Calculations on Cu in bcc Mo at the Σ = 3 symmetric tilt boundary, GB plane (111), rotation axis [1-10] (solute concentration at the boundary of 1 atom/0.69 nm²) with RPBE (remark: only its sign in r2SCAN was checked against measurements) yield a change in ideal work of separation per segregant atom, Rice-Wang thermodynamic model, segregant remaining at its as-fractured site (negative if embrittling) of -0.35 eV.